Computed values

## W8CoNiSi2 in P422
PBEsol results
formation energy: -0.14 eV/atom

## zinc germanium nitride in R3m
PET-OMat-S (machine-learned potential) results
bulk modulus: 142 GPa

## ordered Mg0.5Zn0.5SnO3 in R3, +1.2% biaxial strain in the (0001) plane
HSE06@PBE results
calculated smallest direct gap: 3.745 eV

## GaP, sheet, on the lattice of GaAs
PBE+D3(BJ) results
remark: doubtful
work function: 5.30 eV